DFT results

| compound | symmetry | case | theory | remark | result |
|---|---|---|---|---|---|
| Si-Br bond cleavage in Si(SiH3)3-Br (cluster model of halogen-etched Si) by aqueous HF2⁻ | - | 3 further explicit waters, etchant at 1 mol/L, associative path | r2SCAN-D4/SMD//B3LYP-D4 | this method missed its lab check; the change with temperature is unreliable; rough, as its top isn't a saddle | log10 of the Eyring rate per bond in s⁻¹ (80 °C, 1 mol/L of etchant) 5.1 |
| the aqueous oxidation of the Ge-Si bond of Ge(SiH3)(OH)2-SiH3 (a cluster model of SiGe) by HO2⁻ | - | 6 further explicit waters, etchant at 1 mol/L, multistep oxidation | LC-ωPBE-D3(BJ)/SMD//B3LYP-D4 | this method missed its lab check | Gibbs energy of the reactant complex relative to the separated reactants (25 °C) 11.1 kJ/mol; Gibbs energy of the first transition state relative to the separated reactants (Si-O forms, 25 °C) 25.5 kJ/mol; Gibbs energy of the intermediate relative to the separated reactants (with the bond whole, 25 °C) 13.6 kJ/mol; Gibbs energy of the second transition state relative to the separated reactants (Ge-O forms, Ge-Si breaks, O-O breaks and H transfer, 25 °C) 41.4 kJ/mol; Gibbs energy of the product complex relative to the separated reactants (25 °C) -447.9 kJ/mol |
| galena (PbS) | Fm-3m | Sn on Pb's site | DD-RSH-CAM | - | distance from the Sn atom to its nearest neighbour, S (charge +2) 2.59 Å; displacement of the Sn atom from the lattice site (charge +2) 0.00 Å |
| am-InGaZnO4 | - | O atom (bonded to 2 In and 1 Ga; 3.40 Å from the defect) at an O vacancy (charge +2; the missing O was bonded to 2 In and 2 Zn; nearest metals Zn at 2.1 Å, In at 2.3 Å, In at 2.4 Å, Zn at 2.6 Å and Ga at 3.2 Å) | LAK on r2SCAN geometries | such values missed their lab check; a learned potential made the glass | quadrupole coupling C_Q of ¹⁷O 4.28 MHz |
| clean silicon (001) 2×1 surface with one germanium atom in the nearest like top-layer site not bonded to the site | - | reaction PH3(g) → PH2* + H* (dissociative adsorption) at the two atoms of one dimer (bare Si and bare Si), 2.36 nm² cell | HSE06-D3(BJ)//r2SCAN+rVV10 | not checked against measurements; the adsorbed state is at another site | adsorption energy before reaction (negative if bound) -1.48 eV |
| initially bare α-Al2O3(0001), after adsorbing 7.3 HCl per nm² | - | 1.37 nm² cell | rev-vdW-DF2//r2SCAN+rVV10 | a rebuilt layer, which a real surface needn't reach | shift of the vacuum level from the unmodified surface (against the potential deep in the slab) 2.33 eV |
| amorphous HfO2 on amorphous SiO2 | - | Si atom (bonded to 4 O at 1.59 to 1.63 Å; 3.3 Å from the defect's centre; 1.4 Å into the amorphous SiO2 from the interface) at Ti on Hf's site (charge -1; spin moment 1 μB; at the interface) in a stack | HSE06 ΔSCF | atoms' shifts narrowly missed their lab check; one small model of the interface; the mean of any spin-split line; includes a wider rearrangement of the stack; the frozen core made Si's shifts 12% too large in test molecules | core-level Si 2p binding-energy shift (relative to the mean line inside the amorphous SiO2 without the defect) -0.44 eV |
| oxygen vacancy with 2 incorporated hydrogen atoms near the interface of amorphous Al2O3 on amorphous InGa3Zn2O8 | - | 0.4 Å into the amorphous Al2O3 from interface 2 | r2SCAN meta-GGA | one site in one model; includes a wider rearrangement of the stack; a lower structure may be missing; the passivant doesn't stay bonded at the defect; an unsure charge correction; not checked against measurements | binding energy (positive if bound) relative to 2 separate atoms of interstitial H 4.1 Å into the amorphous Al2O3 (Fermi level at the VBM of amorphous InGa3Zn2O8) 0.03 eV; binding energy (positive if bound) relative to 2 separate atoms of interstitial H 4.1 Å into the amorphous Al2O3 (Fermi level at mid-gap of amorphous InGa3Zn2O8) 0.03 eV; binding energy (positive if bound) relative to 2 separate atoms of interstitial H 4.1 Å into the amorphous Al2O3 (Fermi level at the CBM of amorphous InGa3Zn2O8) 0.03 eV |